Calculations on a 6-atom Re cluster on θ-TaN(0001), with a full layer of NH in the places of the next N (unreacted with the surface) with PBEsol (remark: the same calculation in r2SCAN+rVV10 missed its lab check; a lower flat form between the capping groups may have been missed; rests on an intact structure that is metastable against reacting with the surface; an idealized termination) yield an energy of the heaped or upright form less the flat-lying form of -7.24 eV.
Calculations on the reaction SiH2Cl* → SiH2* + Cl* (decomposition of an adsorbed fragment; the group's Cl moves to a surface Ge atom that is three or more bonds from its site, and its Si atom bonds to a surface Ge atom that is two bonds from its site) at the two atoms of one dimer (Ge-SiH2Cl and Ge-Cl) on Ge-terminated Si(001)-(2×1), clean apart from the reaction site, with Ge as the top atomic layer (2.36 nm² cell) with rev-vdW-DF2//r2SCAN+rVV10 (remark: r2SCAN+rVV10 missed its lab check on barriers; the reference surface relaxed to a lower form) yield an activation barrier of 0.70 eV and a reverse barrier of 0.25 eV.
Calculations on a Si-on-C antisite adjacent to an O interstitial (Si_C–Oᵢ) in 4H-SiC (in its lowest form at each charge) with r2SCAN (remark: its two charges lie on unlike sites or axes; not checked against measurements) yield a transition level above valence band (+2/0) of 0.93 eV, a pressure coefficient of the transition level's height above the valence band (+2/0) of 17 meV/GPa and a pressure coefficient of the transition level's depth below the conduction band (+2/0) of -15 meV/GPa.
With HSE06 on r2SCAN geometries, we obtain for the 24 In atoms in amorphous oxide with a metal composition of In:Ga:Zn = 2:3:1 (defect-free, quenched sample 3) (remark: such values missed their lab check, which had only other elements; a learned potential made the glass) a mean size of the quadrupole coupling C_Q of ¹¹⁵In (over all) of 216 MHz, a mean size of the quadrupole coupling C_Q of ¹¹⁵In (over the 3 bonded to 5 O) of 315 MHz and a mean size of the quadrupole coupling C_Q of ¹¹⁵In (over the 19 bonded to 6 O) of 189 MHz.